Computed values

Compound  Space group  System  Functional  Mean isomer shift against Ir metal [mm/s]
Ir3RhCa2Ge4  P-4m2, No. 115  Ir-193 Mossbauer data  r2SCAN  0.51
Ir3CoLa2Si4  P-4m2, No. 115  Ir-193 Mossbauer data  r2SCAN  1.05
NiIr3Sb8  P2/m  193Ir Mössbauer spectrum  r2SCAN  -0.13
Ir5Sc  Cmmm, No. 65  Ir-193 Mossbauer data  r2SCAN  0.39
Al7Ir4Mg3  C2/m, No. 12  Ir-193 Mossbauer data  r2SCAN  0.81
Ir4MnLa2P3  P-4m2, No. 115  Ir-193 Mossbauer data  r2SCAN  -0.06
Zn3Ir2MgSi2  P3m1, No. 156  Ir-193 Mossbauer data  r2SCAN  0.63
CuIr3La2Si4  P-4m2, No. 115  Ir-193 Mossbauer data  r2SCAN  0.99
Ir4RaS8  C2/m, No. 12  Ir-193 Mossbauer data  r2SCAN  -0.50
SnIr2LaSb  P4/nmm, No. 129  Ir-193 Mossbauer data  r2SCAN  -0.60
Ti2VNiIr2Al2  P-4m2  193Ir Mössbauer spectrum  r2SCAN  1.05
Ir6NiCr  P4/mmm, No. 123  Ir-193 Mossbauer data  r2SCAN  0.53
Ir3NiSc2Si4  P-4m2, No. 115  Ir-193 Mossbauer data  r2SCAN  1.13
YZr4Ir5  P4/mmm  193Ir Mössbauer spectrum  r2SCAN  1.45
Ir2RhNi  Pmm2, No. 25  Ir-193 Mossbauer data  r2SCAN  0.54
Ir5CoSc2B2  P4/mbm, No. 127  Ir-193 Mossbauer data  r2SCAN  0.06